Computed values

- ReMnRh$_2$ (No. 123): r2SCAN meta-GGA magnetic moment per atom 0.0 μ_B/atom